Calculated properties

Within PBEsol, TiNbSi2 in Cmmm (+2.4% biaxial strain in the (001) plane) is found to have a volume of 15.3 Å³ per atom.